Calculated properties

According to r2SCAN+D3(BJ)+SOC, a freestanding sheet of ZrTe₂ (No. 164) (number of layers: 4) has a workfunction of 4.93 eV.
According to B3LYP, Cs₂MnNiI₆ (No. 164) (remark: doubtful) has a calculated widest band gap in the vicinity of the Fermi level of 2.582 eV.